DFT results

Crystal & System & Functional & Remark & Result \\
\hline
Ru(0001)-(1×1)-H with H in all fcc hollows & surface Ru atom (bonded to 2 H and 9 Ru; level with the adsorbate-free surface's top heavy atom; one of 3 alike) beside reacted Ta(NtBu)(NEt2)3 (turned into C16H40N4Ta (with H from the slab, with no bond to the surface)), surface concentration Γ = 0.63 nm⁻² & r²SCAN on r²SCAN+rVV10 geometries & other products may be lower & initial-state Bader charge of Ru (no core hole) 0.10 e; Bader charge of Ru with the core hole (hole charge included) -0.20 e \\
As$_2$Se$_3$ in non-crystalline form & reaction As-Se + HCl → As-Cl + H-Se of one molecule with one As-Se bond, for one representative 2.41 Å As–Se bond, attacked As coordinated by 3 Se, leaving Se by 2 As, As–Se–As angle 93° & r²SCAN+rVV10 & this method missed its lab check on reaction energies; a learned potential made the glass & reaction free energy ΔG (T = 25 °C, p = 1 bar for each gas) 0.85 eV; reaction free energy ΔG (T = 400 °C, p = 1 bar for each gas) 1.36 eV; reaction free energy ΔG (T = 900 °C, p = 1 bar for each gas) 2.01 eV \\
bare wurtzite ZnO(10-10) & C atom (in C2H6N; bonded to 3 H and N; one of 2 alike) of the adsorbed product of the step ZrCp(NMe2)3 → Zr(C5H5)(NMe2)2* + NMe2*, coverage 0.75 per nm² & HSE06 ΔSCF on r²SCAN+rVV10 geometries & not checked against measurements; the product may have lower forms & C 1s BE shift vs. C bonded to 3 H and N in ZrCp(NMe2)3(g) -0.68 eV \\
the aqueous cleavage of the Si-N bond of Si(NH2)2(OH)-N(SiH3)2 (a cluster model of silicon nitride) by H3PO4 with H3O⁺ & 3 further explicit waters, etchant at 1 mol/L, its parts already together, associative path & PBE0-D3(BJ)/SMD//B3LYP-D4 & this method missed its lab check & Gibbs energy change ΔG for forming the prereaction complex from the separated reactants at 25 °C -27.0 kJ/mol; Gibbs free energy at 25 °C of adduct intermediate Int1 referenced to the infinitely separated reactants -35.9 kJ/mol; ΔG(separated reactants → TS2) at 25 °C (H transfer) -34.1 kJ/mol; ΔG of the second intermediate vs. separated reactants (adduct, 25 °C) -74.8 kJ/mol; Gibbs energy at 25 °C of the third activated complex (formation of the Si–O bond and transfer of hydrogen) taking the separated reactants as zero -44.6 kJ/mol; ΔG(separated reactants → adduct IM3) at 25 °C -56.9 kJ/mol \\